crystal; space group; case; functional; result
MnFe2Pt2Ni5; C2/m; neutral Pt-on-Ni antisite (next to 4 Fe, 3 Mn, 4 Ni and 1 Pt), 30-atom cell; r2SCAN+rVV10; "density of states within about 0.4 eV of the Fermi level 0.559 states/eV per atom; spin polarisation near the Fermi level -45.91 %; net spin moment of the cell 43.39 μB; largest spin moment on one atom 3.718 μB"
Al12Cr; -; (001) film, around 8 angstroms thick, outermost aluminum swapped out for zinc; PBEsol; "mean distance to the nearest neighbour 2.598 Å; height between the outermost atoms 6.068 Å; distance from a replaced site to the nearest atom of the rest of the film 2.588 Å"
BiInO3; Pna21, orthorhombic; -; PBEsol; median energy of the optical transitions 5.660 eV
F6MoNa; Fm-3m, cubic; (001)-oriented surface, 12.6 Å thick film; r2SCAN+rVV10; magnetic moment 0.1 μB per atom